| crystal | case | theory | remark | d_Si-H [Å] | d_Si-N [Å] | r(Si_ads–O_surf) [Å] | vertical position with respect to the top non-H surface atom prior to adsorption [Å] |
|---|---|---|---|---|---|---|---|
| α-cristobalite SiO2(101) with 4.9 single silanols per nm² | Si atom (in H5N2Si; bonded to 2 H and N, and to O of the surface) of the adsorbed product of the step O-SiH3* + N2H4 → O-SiH2(NHNH2)* + H2 (earlier: SiH3(NiPr2) binds at O-H and loses NiPr2 as HNiPr2), coverage 0.61 per nm² | r²SCAN+rVV10 | the product may have lower forms | 1.48 | 1.71 | 1.63 | 1.3 |